{"compound": "Br4 I2 Rb2 Te1", "space_group": "C2/m, no. 12", "system": "at the lattice parameters of K2TeBr4I2", "method": "HSEsol", "calculated band gap [eV]": 2.10}
{"compound": "BaPbHgO2Br2", "space_group": "Cm", "method": "SevenNet-l3i5 (machine-learned potential)", "volume [Å³ per atom]": 26.7}
{"compound": "scheelite-type ScVO4", "space_group": "I41/a", "method": "DFT (PBEsol)", "shear modulus (Hill average) [GPa]": 38.77, "Young's modulus (Hill average) [GPa]": 108.2, "elastic constant C11 [GPa]": 298.5, "elastic constant C12 [GPa]": 146.8, "elastic constant C13 [GPa]": 110.7}
{"compound": "Bi1 Pd4 Pt1", "space_group": "C2/m, no. 12", "method": "HSE06 hybrid DFT", "calculated band gap [eV]": 0.00}
{"compound": "Ir1 Rh7", "space_group": "Fm-3m, no. 225", "method": "GFN1-xTB (tight binding)", "shear modulus (Hill average) [GPa]": 92.07, "Young's modulus (Hill average) [GPa]": 239.0, "elastic constant C11 [GPa]": 305.7, "elastic constant C12 [GPa]": 143.1, "elastic constant C44 [GPa]": 100.0, "Poisson's ratio (Hill average)": 0.298}
{"compound": "YNiCuZn", "space_group": "R3m", "method": "MS2", "density of states within about 0.2 eV of the Fermi level [states/eV per atom]": 0.565, "mean Fermi velocity [10⁵ m/s]": 5.238}
{"compound": "Hg1 Si1 Sr1", "space_group": "P6_3/mmc, no. 194", "method": "vdW-DF-cx", "volume [Å³ per atom]": 25.6}
{"compound": "AgCu2Al", "space_group": "Ama2", "method": "DFT (PBEsol)", "lowest optical phonon at the zone centre (negative if imaginary) [cm⁻¹]": 85.49, "electron-phonon coupling constant λ": 0.310, "electrons' mean free path at 300 K [nm]": 16.01}
{"compound": "Lu4 O1", "space_group": "Pm-3m, no. 221", "method": "MACE-MPA-0 (machine-learned potential)", "volume [Å³ per atom]": 22.8}
{"compound": "Ba1 Ga1 Zn3", "space_group": "I4mm, no. 107", "method": "DFT-LDA", "density of states within about 0.2 eV of the Fermi level [states/eV per atom]": 0.617}
{"compound": "As1 Cl2 F2 Rb1", "space_group": "C2, no. 5", "method": "DFT (PBEsol)", "remark": "doubtful", "lattice constant a [Å]": 8.330, "mean distance from F to its nearest neighbour [Å]": 1.755}
{"compound": "Rb2K2SeS", "space_group": "Pmn21", "system": "-0.5% biaxial strain in the (010) plane", "method": "r2SCAN meta-GGA", "longest distance from K to its first shell of neighbours [Å]": 3.316, "strain normal to the (010) plane [%]": 0.431}